* Ta2Cr2TiC5 (space group I4/mmm): DFT (r2SCAN) ρ 9.198 g cm⁻³, mean nearest-neighbour distance 2.099 Å, a-axis length 3.087 Å, c 21.74 Å, Cr-site bond length averaged over the 6 nearest neighbours 2.170 Å
* InAgB2C2 (space group P-3m1, no. 164): DFT (PBEsol) ρ 6.776 g cm⁻³, mean nearest-neighbour distance 1.995 Å, a-axis length 2.810 Å, c 9.618 Å, Ag-site bond length averaged over the 12 nearest neighbours 2.679 Å
* Ga2PAs (space group Ima2, no. 46): DFT (PBEsol) ρ 4.773 g cm⁻³, mean nearest-neighbour distance 2.381 Å, a-axis length 7.845 Å, length of lattice vector b 7.846 Å, c 11.09 Å
* D022 Al3Ta: DFT (PBE) ρ 6.819 g cm⁻³, mean nearest-neighbour distance 2.728 Å, a-axis length 3.859 Å, c 8.567 Å, Ta-site bond length averaged over the 12 nearest neighbours 2.831 Å [measured: density 6.889 g/cm³ (X-ray), a = 3.85 Å (TiAl3 type (DO22))]
* WVSe3Te (space group P3m1): rev-vdW-DF2 ρ 7.715 g cm⁻³, mean nearest-neighbour distance 2.553 Å, a-axis length 3.371 Å, c 26.21 Å, V-site bond length averaged over the 6 nearest neighbours 2.544 Å
* TaHfC2 (space group P4/mmm, no. 123): DFT (r2SCAN) ρ 13.59 g cm⁻³, mean nearest-neighbour distance 2.267 Å, a-axis length 3.215 Å, c 4.534 Å, Ta-site bond length averaged over the 6 nearest neighbours 2.271 Å [measured: Ta0.5Hf0.5C (alloy, rock salt, Fm-3m): density 13.6 g/cm³ (X-ray diffraction)]
* PbSiCSn (space group R3m, no. 160): r²SCAN+rVV10 ρ 7.320 g cm⁻³, mean nearest-neighbour distance 2.224 Å, a-axis length 3.288 Å, c 53.23 Å, average distance from the Pb site to its first coordination shell 3.145 Å
* RuSbBr6 (space group P-31m, no. 162): PBE+D3(BJ) ρ 4.733 g cm⁻³, mean nearest-neighbour distance 2.555 Å, a-axis length 6.487 Å, c 6.761 Å, Sb-site bond length averaged over the 6 nearest neighbours 2.804 Å